First-principles data

We ran ωB97M-V/SMD//B3LYP-D4 on the aqueous cleavage of the Y-O bond of YCl2(H2O)-OY(OH)2(H2O) (a cluster model of Y2O3) by H2O2 (keeping its O-O bond) (3 further explicit waters, etchant at 1 mol/L, a path on which the metal first binds the new group) (remark: this method missed its lab check; a structure keeps a stray imaginary mode; includes the metal's uptake of water; the metal may hold too few waters; forms with a further bridge, which can be much lower, were left out) and found that its free-energy difference at 25 °C (first intermediate, with the bond intact and a non-water entering group attached to the metal, minus separated reactants) is -115.1 kJ/mol.